Crystal  Symmetry  Theory  Remark  Result
Tl4InBr3I2  C2/m  DFT (r2SCAN)  -  lowest ω_opt(Γ) (< 0 if imaginary) 18.48 cm⁻¹; average high-frequency dielectric constant 4.996; zero-frequency electronic refractive index (directional average) 2.235
Ga3AlP2N2  Pmm2  mBEEF  doubtful: it includes the strain energy of another functional's geometry  ΔE_f -0.43 eV per atom